Simulation summary

## hafnon (hafnium silicate), (Ti_Hf–H_i) defect complex, charge +1, atom: Si with 4 O at 1.60 to 1.71 Å, 2.2 Å from the defect
HSE06 ΔSCF on r2SCAN geometries results
remark: such values missed their lab check; the frozen core may make Si's shifts 10 to 20% too large
Si 2p core-level binding energy shift from the defect-free crystal: 0.85 eV

## amorphous phase of In-Ga-Zn-O with 1:2:1 cation stoichiometry, Zn atom (bonded to 4 O; 3.85 Å from the defect) at an O vacancy holding one H (charge +1; as H on metal; the missing O was bonded to 2 In and 1 Ga; nearest metals Ga at 1.9 Å, In at 2.3 Å, In at 2.3 Å, Zn at 3.0 Å and In at 3.7 Å)
r²SCAN results
remark: such values missed their lab check; a learned potential made the glass
electric quadrupole interaction constant C_Q(⁶⁷Zn): 18.0 MHz
electric-field-gradient (EFG) asymmetry η: 0.77

## AlP (F-43m) with Ge replacing 3.12% of the P atoms (7.6×10²⁰ cm⁻³), ordered neutral dopants, r2SCAN lattice parameters of the pristine host, site symmetry -43m, spin-orbit coupling neglected
r²SCAN results
remark: not checked against measurements; another form is close in energy, and other methods may prefer it; its carriers are neither clearly free nor bound
total moment μ_tot per dopant: 0.96 μ_B
magnetic moment of the germanium atom: 0.17 μ_B
magnetic moment on the neighbours of Ge: 0.06 μ_B

## silicon dangling bond with C_2O back-bonds near the interface of a SiO2 layer on 3C-SiC(001), 0.7 Å into the 3C-SiC from interface 1
HSE06 results
remark: one site in one model; one charge is only metastable; this method failed its lab check
transition level above valence band of 3C-SiC (0/-1): 2.89 eV

## the aqueous cleavage of the In-O bond of In(OH)2(H2O)-OSi(OH)3 (a cluster model of a silicate of In) by HF2⁻, 3 further explicit waters, etchant at 1 mol/L, a path on which the metal first binds the new group
ωB97M-V/SMD//B3LYP-D4 results
remark: this method missed its lab check; includes the metal's uptake of water; the metal may hold too few waters; forms with a further bridge, which can be much lower, were left out
relative electronic energy of the pre-reactive complex (separated reactants set to zero): -142.5 kJ mol⁻¹
electronic energy of the first saddle point (In–F bond formation) measured from the separated reactants: -119.4 kJ mol⁻¹
electronic energy of INT1 (scissile bond intact, new group other than water bound to the metal) relative to the isolated reactants: -149.3 kJ mol⁻¹
relative electronic energy of TS2 (In–F bond forming, separated reactants = 0): -125.3 kJ mol⁻¹
electronic energy of IM2 (uncleaved, with a new non-water group attached to the metal) relative to the sum of the isolated reactant energies: -156.2 kJ mol⁻¹
ΔE(TS3) vs. separated reactants (2 H transfers): -110.6 kJ mol⁻¹

## excess helium atom in a-WSi2, mean of per-cell values, not corrected for tunneling
r2SCAN + harmonic transition-state theory results
remark: not checked against measurements; a most stable site has a host atom moved to another place, and a lower one may have been missed; for H in metallic glasses such barriers are mostly above the measured ones; a learned potential made the glass; may be off by several orders of magnitude
log10 of the diffusion coefficient in m²/s at 25 °C: -50.2
log10 of the diffusion coefficient in m²/s at 100 °C: -41.4
log10 of the diffusion coefficient in m²/s at 400 °C: -25.9

## the reaction SiH2Cl2* → SiHCl2* + H* on Si-terminated Mo3Si(110) precovered with 14.8 F per nm², 1.35 nm² cell
optB88-vdW//rev-vdW-DF2 results
remark: not checked against measurements; the surface itself rearranges; the layer rearranges into a lower form than its reference; it may split as it lands; the layer rearranges into a higher form than its reference, and a lower one may exist; the layer has a lower arrangement that the search missed; may include a further rebuilding of the surface
reaction energy at infinite separation of the adsorbed species: -0.05 eV

## Sb_Zr substitutional defect in amorphous Ni50Zr50, mean of the per-site values
RPBE on r2SCAN geometries results
remark: the same calculation in r2SCAN missed its lab check; a learned potential made the glass; only 2 sites gave a value; sites were chosen for an easy hop of the host's atom
ΔEa vs Zr self-diffusion, vacancy hop (barrier difference − binding): 0.07 eV